First-principles data

With r2SCAN, we obtain for a Ga atom (bonded to 4 O; 3.88 Å from the defect) at an O vacancy (charge 0; the missing O was bonded to 2 Ga and 2 Zn; nearest metals Ga at 1.2 Å, Zn at 1.8 Å, Zn at 1.9 Å, Ga at 2.6 Å and Ga at 2.9 Å) in InGaZnO₄ (amorphous, low density, 5.53 g/cm³) (remark: not checked against measurements; a learned potential made the glass; with the core hole its sign may differ) an initial-state Ga 1s binding-energy shift (relative to its element's mean in the defect-free film) of 0.18 eV and an initial-state Ga 1s binding-energy shift (relative to the same atom without the defect) of 0.17 eV.